Simulation summary

Compound & Case & Functional & Remark & Result \\
\hline
2H-MoS₂ (space group P63/mmc) with Ru replacing 4.17% of the Mo atoms (7.7×10²⁰ cm⁻³) & bulk layered crystal, periodic neutral dopants, undoped r2SCAN+rVV10 lattice, site symmetry mm2, no SOC & r2SCAN on r2SCAN+rVV10 geometries & not checked against measurements; another form is close in energy, and other methods may prefer it; one dopant per cell can't show mixed charge states & number of mobile carriers per dopant in the bands of the host 0.00 \\
InAs (F-43m) with B on 1.56% of the In sites (2.8×10²⁰ cm⁻³) & periodic array of neutral dopants, at the undoped r2SCAN+rVV10 lattice, no spin-orbit coupling & r2SCAN & not checked against measurements & number of mobile carriers per dopant in the bands of the host 0.00 \\
4H-SiC (P63mc) with Te on 0.781% of the C sites (3.8×10²⁰ cm⁻³) & periodic array of neutral dopants, site beside 4 Si (hexagonal), at the undoped r2SCAN lattice, site symmetry m, no spin-orbit coupling & LAK on r2SCAN geometries & not checked against measurements; another form is close in energy, and other methods may prefer it; one dopant per cell can't show mixed charge states & number of mobile carriers per dopant in the bands of the host 0.00 \\
Zn2SnO4 (P4122) with Ge on 12.5% of the Sn sites (1.5×10²¹ cm⁻³) & periodic array of neutral dopants, at the undoped r2SCAN lattice, no spin-orbit coupling & HSE06 on r2SCAN geometries & not checked against measurements & number of mobile carriers per dopant in the bands of the host 0.00; calculated energy gap of the pure host crystal 3.226 eV; calculated E_LUMO − E_HOMO of the doped cell over the sampled k-points 3.163 eV \\
GaN (P63mc) at a doping level of 2.7×10²¹ cm⁻³ (6.25% substitution of Ga by Ca) & neutral dopants arranged periodically, fixed undoped r2SCAN cell, without spin-orbit interaction & TASK on r2SCAN geometries & not checked against measurements; one dopant per cell can't show mixed charge states & number of mobile carriers per dopant in the bands of the host 0.00 \\
rutile GeO₂ (P42/mnm) with a 6.25% Hf fraction on the Ge sublattice (2.2×10²¹ cm⁻³) & neutral dopants arranged periodically, fixed undoped r2SCAN cell, without spin-orbit interaction & r2SCAN & not checked against measurements & number of mobile carriers per dopant in the bands of the host 0.00 \\
F-43m InAs host with chlorine incorporated at 3.12% of the arsenic lattice positions (5.6×10²⁰ cm⁻³) & periodic array of neutral dopants, at the undoped r2SCAN+rVV10 lattice, site symmetry mm2, no spin-orbit coupling & LAK on r2SCAN geometries & not checked against measurements; the host is distorted throughout the cell; one dopant per cell can't show mixed charge states & number of mobile carriers per dopant in the bands of the host 0.00 \\
β-Ga₂O₃ (C2/m) with substitutional Y_Ga at a concentration of 3.2×10²¹ cm⁻³ (8.33% of Ga sites) & ordered neutral dopants, site CN = 6 (O neighbors), undoped-host lattice (r2SCAN), w/o SOC & r2SCAN & not checked against measurements & number of mobile carriers per dopant in the bands of the host 0.00 \\
F-43m AlSb host with oxygen incorporated at 1.56% of the antimony lattice positions (2.7×10²⁰ cm⁻³) & neutral dopants repeated periodically, r2SCAN-rVV10 lattice constants of the undoped host, site symmetry 3m, SOC neglected & TASK on r2SCAN geometries & not checked against measurements; one dopant per cell can't show mixed charge states & number of mobile carriers per dopant in the bands of the host 0.00 \\
anatase TiO₂:Zr (I41/amd) with Zr_Ti on 1.56% of Ti sites, 4.6×10²⁰ cm⁻³ & neutral dopants arranged periodically, fixed undoped r2SCAN cell, without spin-orbit interaction & LAK on r2SCAN geometries & not checked against measurements & number of mobile carriers per dopant in the bands of the host 0.00 \\